(001) orthorhombic NiSi surface (space group Pnma, No. 62), 8.3-Å-thick slab | DFT-PBEsol | E_surf: 2.11 J/m²
(010) MoAg surface (space group P21/m, No. 11), 8.2-Å-thick slab | EAM (force field) (remark: doubtful) | E_surf: 1.54 J/m²
(11-20) WC-type WN surface, 5.7-Å-thick slab | DFT-PBE | E_surf: 1.71 J/m²
LiBeAs (space group P4/nmm), (100) surface, 11.3 Å film | DFT-PBE | E_surf: 0.57 J/m²
(100) Pd2GaSb surface (space group Pmn21, No. 31), 5.6-Å-thick slab | DFT-r2SCAN (remark: doubtful: it includes the strain energy of another functional's geometry) | E_surf: 1.05 J/m²
ilmenite NiTiO3 (space group R-3), (0001) surface, 9.2 Å film | PBEsol+U (remark: doubtful: it includes the strain energy of another functional's geometry) | E_surf: 1.15 J/m²
(11-20) GaAlNAs surface (space group R3m, No. 160), 7.1-Å-thick slab | DFT-PBEsol | E_surf: 0.31 J/m²
(100) AgCuAs2S2 surface (space group Pmn21, No. 31), 3.9-Å-thick slab | DFT (LDA) (remark: doubtful: it includes the strain energy of another functional's geometry) | E_surf: 0.55 J/m²
(100) MnP-type NiGe surface, 10.6-Å-thick slab | MACE-MPA-0 (machine-learned potential) | E_surf: 1.56 J/m²
Pd4S (space group P-421c), (100) surface, 10.1 Å film | MACE-MPA-0 (machine-learned potential) | E_surf: 1.27 J/m²
(010) GaAl2As3 surface (space group Imm2, No. 44), 12.2-Å-thick slab | PET-MAD-S 1.6 (machine-learned potential) | E_surf: 0.87 J/m²
(100) Ti2Mo2CN3 surface (space group Imm2, No. 44), 7.2-Å-thick slab | DFT-r2SCAN (remark: doubtful: it includes the strain energy of another functional's geometry) | E_surf: 2.76 J/m²
(11-20) LiNbO3-type MgSiO3 surface, 4.8-Å-thick slab | DFT-r2SCAN | E_surf: 1.32 J/m²
(010) m-ZrO2 surface, 7.9-Å-thick slab | revPBE (remark: doubtful: it includes the strain energy of another functional's geometry) | E_surf: 2.23 J/m²; vs experiment: ZrO2 (monoclinic, P21/c): mean surface energy = 2.9 J/m² (surface enthalpy, hydrated surface, averaged over facets, calorimetry on nanoparticles)
beta-Sn (space group I41/amd), (100) surface, 5.9 Å film | DFT (LDA) (remark: doubtful: it includes the strain energy of another functional's geometry) | E_surf: 0.46 J/m²; vs experiment: Sn (I41/amd): mean surface energy = 0.69 J/m²
TiTaSi4 (space group Amm2), (010) surface, 3.6 Å film | DFT-PBE | E_surf: 1.97 J/m²
(010) LaLuO3 surface (space group P21/m, No. 11), 5.6-Å-thick slab | MACE-MPA-0 (machine-learned potential) | E_surf: 1.23 J/m²
(11-20) HfSiC2 surface (space group R3m, No. 160), 9.9-Å-thick slab | DFT-PBE (remark: doubtful: it includes the strain energy of another functional's geometry) | E_surf: 1.38 J/m²
(0001) Sm surface (space group P63/mmc, No. 194), 6.1-Å-thick slab | DFT-PBE | E_surf: 0.56 J/m²
(11-20) Zr4C3N surface (space group R-3m, No. 166), 8.3-Å-thick slab | PET-OMAD-S (machine-learned potential) | E_surf: 3.35 J/m²
(010) YZrPt2 surface (space group Amm2, No. 38), 7.0-Å-thick slab | DFT-PBEsol | E_surf: 1.57 J/m²
MnVO4 (space group Cmmm), (100) surface, 12.6 Å film | DFT-PBEsol | E_surf: 0.76 J/m²
(11-20) AuAg surface (space group P-6m2, No. 187), 8.6-Å-thick slab | DFT-PBE (remark: doubtful: it includes the strain energy of another functional's geometry) | E_surf: 0.98 J/m²
(010) SnGeSiN4 surface (space group P21/m, No. 11), 7.9-Å-thick slab | DFT-PBE | E_surf: 1.68 J/m²
(001) HfNF surface (space group P-1, No. 2), 15.9-Å-thick slab | PET-MAD-S 1.6 (machine-learned potential) | E_surf: 1.34 J/m²
(11-20) PbSiGe2 surface (space group R3m, No. 160), 10.6-Å-thick slab | PET-OMat-S (machine-learned potential) | E_surf: 0.53 J/m²
Ag (space group R-3m), (0001) surface, 14.0 Å film | SCC-DFTB (tight binding) | E_surf: 1.06 J/m²; vs experiment: Ag (phase not stated): mean surface energy = 1.12 J/m² (at melting point)
(10-10) wurtzite InN surface (space group P63mc, No. 186), 9.2-Å-thick slab | DFT-PBE (remark: doubtful: it includes the strain energy of another functional's geometry) | E_surf: 1.24 J/m²
low quartz (SiO2), (0001) surface plane, 9.1-Å-thick slab | DFT (LDA) (remark: doubtful: it includes the strain energy of another functional's geometry) | E_surf: 2.64 J/m²; vs experiment: SiO2 (quartz, P3121): mean surface energy = 0.78 J/m² (powder)
(100) Ga2PAs surface (space group P-4m2, No. 115), 5.9-Å-thick slab | PBEsol+D3 (remark: doubtful: it includes the strain energy of another functional's geometry) | E_surf: 1.02 J/m²
(111) Fe surface (space group Fm-3m, No. 225), 3.9-Å-thick slab | MACE-MPA-0 (machine-learned potential) | E_surf: 2.05 J/m²; vs experiment: Fe (bcc, Im-3m): mean surface energy = 2.1 J/m²
Si2GeN4 (space group P21/m), (010) surface, 7.4 Å film | DFT-PBEsol | E_surf: 2.63 J/m²